| Formula | Case | Theory | Remark | Surface energy [J/m²] |
|---|---|---|---|---|
| the (011) surface of polar orthorhombic (Pca21) Hf0.5Zr0.5O2 | polar axis c, with water at a chemical potential of -1.5 eV from a free molecule's energy at 0 K, lowest termination found, mean of both sides, with H⁺ taken off on the polarization's positive face and H⁺ added on its negative one | r2SCAN+rVV10 | this method missed its lab check | 1.67 |
| (101) surface of rutile (P42/mnm) TiO2 | with water at a chemical potential of -1.0 eV from a free molecule's energy at 0 K, lowest termination found | r2SCAN+rVV10 | this method missed its lab check | 1.01 |
| (001) surface of antipolar orthorhombic (Pbca) ZrO2 | long axis a, with water at a chemical potential of -1.0 eV from a free molecule's energy at 0 K, lowest termination found | r2SCAN+rVV10 | this method missed its lab check | 1.14 |
| the (211) surface of antipolar orthorhombic (Pbca) HfO2 | long axis a, with water at a chemical potential of -1.0 eV from a free molecule's energy at 0 K, lowest termination found | r2SCAN+rVV10 | this method missed its lab check | 1.18 |